With r2SCAN+rVV10, we obtain for Rb2CrSe3 (Cmcm) a net magnetization of 0.13 T and a spin polarisation at the Fermi level of 100 %. With r2SCAN+rVV10, we obtain for La6CN2 (C2/m) a bulk elastic modulus of 44 GPa. Calculations on Sc4OsGa3 (P4/mmm) with DFT (r2SCAN) yield a theoretical VBM–CBM gap of 0.00 eV. With DFT (r2SCAN), we obtain for Rh2AuIn2 (P4/mbm) a mean Bader atomic volume of rhodium of 17.7 Å³, a mean Bader atomic volume of gold of 21.5 Å³ and a mean Bader atomic volume of indium of 15.5 Å³. Calculations on C7H8MnO7 (P3_221) with r2SCAN+rVV10 yield an electron DOS effective mass of 17 m₀, an effective DOS Nc (T = 300 K) of 1.7e+21 per cm³, an energy offset of the next same-spin conduction band of 0.00 eV, a mh of 15 m₀, a hole DOS effective mass of 9.6 m₀ and an effective valence band density of states (300 K) of 7.5e+20 per cm³. With DFT (r2SCAN), we obtain for Ni2PtAu (P4/nmm) an average interband contribution to Im(ε) in the 800–2500 nm range of 45. With r2SCAN+U, we obtain for MnSb2O6 (C2/m) a Mn 3d projected DOS at the Fermi level (states/eV per Mn atom) of 0.58, a Sb 5s projected DOS at the Fermi level (states/eV per Sb atom) of 0.017, a Sb 5p projected DOS at the Fermi level (states/eV per Sb atom) of 0.007 and an O 2p projected DOS at the Fermi level (states/eV per O atom) of 0.064. Calculations on PtGeBi (P213) with DFT (r2SCAN) yield an ε′(633 nm) of -2.6 and an imaginary part of the relative permittivity at 633 nm of 28. Calculations on La2MnRh4Ge3 (P-4m2) with DFT (r2SCAN) yield a highest spin moment in any atom-centred sphere of 3.77 μ_B. With DFT (r2SCAN), we obtain for SrYAu2Ge2 (P-3m1) a total DOS at the Fermi energy calculated with SOC of 0.74 per eV per atom. Calculations on Na3ScCr2Te6 (C2/m) with r2SCAN+rVV10 yield an effective hole mass parallel to b of 0.41 m₀, a hole effective mass along a of 0.42 m₀ and an out-of-plane hole effective mass (⊥ ab) of 28 m₀. Calculations on Mg6Ir2Cu (P-3m1) with DFT (r2SCAN) yield a Drude plasma energy ħΩ_p of 4.77 eV, a square root of the mean-square Fermi velocity of 5.91 ×10⁵ m/s, a ρ0 × λ of 14.5 ×10⁻¹⁶ Ω m², a minimum plasma frequency of 4.28 eV, a maximum plasma energy ħω_p of 5.00 eV and a resistivity scaling figure of merit ρλ for the best axis of 13.6 ×10⁻¹⁶ Ω m². With r2SCAN+rVV10, we obtain for Ba3Zn2Bi2Sb2 (C2/m) a number of electrons in occupied 6p states per Bi atom of 4.6, a band center ε_6p − EF of occupied Bi states of -1.83 eV, a number of electrons in occupied 5s states per Sb atom of 1.8, a band center ε_5s − EF of occupied Sb states of -9.12 eV, a number of electrons in occupied 5p states per Sb atom of 4.4 and a band center ε_5p − EF of occupied Sb states of -2.23 eV. With DFT (r2SCAN), we obtain for Sc3MgFe8 (R3m) a Drude plasma energy ħΩ_p of 3.14 eV, a square root of the mean-square Fermi velocity of 3.36 ×10⁵ m/s, a ρ0 × λ of 21.3 ×10⁻¹⁶ Ω m², a minimum plasma frequency of 3.12 eV, a maximum plasma energy ħω_p of 3.16 eV and a resistivity scaling figure of merit ρλ for the best axis of 20.3 ×10⁻¹⁶ Ω m². Calculations on KFeNpN3 (P-1) with DFT (r2SCAN) yield a me* of 1.90 m₀. With DFT (r2SCAN), we obtain for NiInGa4 (P2_1/m) a formation energy per atom of -0.09 eV/atom.